{"compound": "monoclinic HfO₂", "space_group": "#14", "system": "Ru substitutional on Hf (Ru_Hf), charge +1, spin 3/2, about C1 symmetry, nucleus: Ru with 6 O at 1.87 to 2.06 Å, part of the defect and with the most spin", "method": "PBEsol on HSE06 geometries", "site spin magnetisation (Voronoi-cell integration) [electrons]": 1.923}
{"compound": "alpha-quartz SiO2", "space_group": "P3221", "system": "interstitial Li, charge 0, spin 1/2, about C1 symmetry, nucleus: Si with 4 O at 1.65 to 1.76 Å, with the most spin", "method": "PBEsol on HSE06 geometries", "remark": "this charge is never the stable one; its structure isn't quite that of the measured centre", "site spin magnetisation (Voronoi-cell integration) [electrons]": 0.464}
{"compound": "diamond cubic Si", "space_group": "#227", "system": "substitutional Co (Co_Si), charge -1, spin 1, about Cs symmetry, nucleus: Si with 1 Co at 2.31 Å and 3 Si at 2.33 to 2.38 Å, 2.31 Å from the atom with the most spin, mean of 2 alike", "method": "PBEsol on HSE06 geometries", "site spin magnetisation (Voronoi-cell integration) [electrons]": 0.093}
{"compound": "sinoite (Si₂N₂O)", "system": "pair made of a vacancy on the N sublattice and antisite O on the N sublattice (V_N–O_N), charge +1, spin 1/2, about C1 symmetry, nucleus: Si with 1 O at 1.62 Å and 2 N at 1.71 to 1.73 Å, 3.31 Å from the atom with the most spin", "method": "r2SCAN on HSE06 geometries", "remark": "this charge is never the stable one", "site spin magnetisation (Voronoi-cell integration) [electrons]": 0.156}
{"compound": "HfSiO4", "space_group": "I41/amd", "system": "F on O's site, charge 0, spin 1/2, about Cs symmetry, nucleus: F with 2 Hf at 2.09 to 2.24 Å and 1 O at 2.39 Å, part of the defect, 2.56 Å from the atom with the most spin", "method": "HSE06", "remark": "this charge is never the stable one", "site spin magnetisation (Voronoi-cell integration) [electrons]": 0.000}
{"compound": "rutile SnO2", "space_group": "P42/mnm", "system": "Ti on Sn's site, charge +1, spin 1/2, about C2v symmetry, nucleus: Ti with 6 O at 1.85 to 2.21 Å, part of the defect, 2.21 Å from the atom with the most spin", "method": "DD-PBE0 on HSE06 geometries", "site spin magnetisation (Voronoi-cell integration) [electrons]": -0.020}
{"compound": "beta-Si₃N₄", "space_group": "#176", "system": "pair made of a vacancy on the N sublattice and a Ti substitutional on Si (V_N–Ti_Si), charge 0, spin 1/2, on the N site with 3 Si at a mean 1.73 Å, about Cs symmetry, nucleus: Si with 3 N at 1.75 Å, 2.77 Å from the atom with the most spin", "method": "r2SCAN on HSE06 geometries", "site spin magnetisation (Voronoi-cell integration) [electrons]": 0.108}
{"compound": "alpha-Al₂O₃", "system": "Cu substitutional on Al (Cu_Al), charge 0, spin 1, about C3 symmetry, nucleus: Cu with 6 O at 1.93 to 2.00 Å, part of the defect and with the most spin", "method": "PBEsol on HSE06 geometries", "site spin magnetisation (Voronoi-cell integration) [electrons]": 0.931}
{"compound": "4H-SiC", "system": "B substitutional on C (B_C), 4H polytype, charge +1, spin 1, on the quasi-cubic site of C, about Cs symmetry, nucleus: Si with 3 C at 1.88 to 1.89 Å and 1 B at 1.93 Å, 1.93 Å from the atom with the most spin", "method": "PBEsol on HSE06 geometries", "remark": "the ground state is unsure", "site spin magnetisation (Voronoi-cell integration) [electrons]": 0.008}
{"compound": "antiferrodistortive SrTiO₃", "system": "vacancy on the Ti sublattice (V_Ti), charge -1, spin 1/2, about C1 symmetry, nucleus: Sr with 12 O at 2.50 to 2.94 Å, 2.5 Å from the atom with the most spin", "method": "DD-PBE0 on HSE06 geometries", "remark": "this charge is never the stable one; the state is in doubt; some of the distortion may be the host's own", "site spin magnetisation (Voronoi-cell integration) [electrons]": 0.000}
{"compound": "zinc blende Si₀.₅Ge₀.₅", "space_group": "#216", "system": "silicon–germanium divacancy (V_Si–V_Ge), an ordered alloy, charge -2, spin 1, about Cs symmetry, nucleus: Ge with 3 Si at 2.41 to 2.44 Å, 3.41 Å from the atom with the most spin", "method": "r2SCAN on HSE06 geometries", "site spin magnetisation (Voronoi-cell integration) [electrons]": 0.236}
{"compound": "InGaZnO4", "space_group": "P2/m", "system": "W on In's site next to a vacancy of In, Ga and Zn ordered in rows, charge +1, spin 1/2, on the In site with 6 O at a mean 2.19 Å and the In site with 6 O at a mean 2.19 Å, about C1 symmetry, nucleus: W with 6 O at 1.80 to 2.17 Å, part of the defect, 5.23 Å from the atom with the most spin", "method": "r2SCAN on HSE06 geometries", "site spin magnetisation (Voronoi-cell integration) [electrons]": 0.000}
{"compound": "cubic Y₂O₃", "system": "vacancy on the O sublattice (V_O), charge -1, spin 1/2, about C1 symmetry, nucleus: Y with 6 O at 2.24 to 2.38 Å, 3.9 Å from the atom with the most spin", "method": "HSE06", "site spin magnetisation (Voronoi-cell integration) [electrons]": 0.088, "s-orbital spin population in the atom's PAW sphere [electrons]": 0.003, "p contribution to the site's PAW-sphere spin magnetisation [electrons]": 0.013, "d-orbital spin population in the atom's PAW sphere [electrons]": 0.043, "f-orbital spin population in the atom's PAW sphere [electrons]": 0.003}
{"compound": "monoclinic ZrO2", "space_group": "P21/c", "system": "interstitial Zr, charge +1, spin 1/2, about C1 symmetry, nucleus: Zr with 7 O at 2.05 to 2.28 Å, 5.32 Å from the atom with the most spin", "method": "r2SCAN on HSE06 geometries", "site spin magnetisation (Voronoi-cell integration) [electrons]": 0.006}
{"compound": "wurtzite GaN", "space_group": "#186", "system": "Na substitutional on Ga (Na_Ga), charge +1, spin 3/2, about C3v symmetry, nucleus: Ga with 4 N at 1.94 to 1.95 Å, 3.45 Å from the atom with the most spin, mean of 3 alike", "method": "HSE06", "site spin magnetisation (Voronoi-cell integration) [electrons]": -0.002, "s-orbital spin population in the atom's PAW sphere [electrons]": -0.001, "p contribution to the site's PAW-sphere spin magnetisation [electrons]": -0.001}
{"compound": "cubic GaP", "system": "native P interstitial (Pᵢ), charge 0, spin 1/2, about Cs symmetry, nucleus: Ga with 4 P at 2.36 to 2.37 Å, 5.42 Å from the atom with the most spin, mean of 2 alike", "method": "PBEsol on HSE06 geometries", "site spin magnetisation (Voronoi-cell integration) [electrons]": 0.011}
{"compound": "α-Ge", "system": "divacancy (V_Ge–V_Ge), at the measured lattice, charge -1, spin 1/2, about Cs symmetry, nucleus: Ge with 3 Ge at 2.47 to 2.54 Å, 4.49 Å from the atom with the most spin, mean of 2 alike", "method": "r2SCAN on HSE06 geometries", "remark": "this charge is never the stable one; may be spin-contaminated", "site spin magnetisation (Voronoi-cell integration) [electrons]": 0.071}
{"compound": "zinc-blende GaAs", "space_group": "F-43m", "system": "O on As's site next to a vacancy of Ga, charge -1, spin 1/2, about Cs symmetry, nucleus: Ga with 4 As at 2.43 to 2.48 Å, 2.43 Å from the atom with the most spin, mean of 2 alike", "method": "DD-PBE0 on HSE06 geometries", "site spin magnetisation (Voronoi-cell integration) [electrons]": 0.009}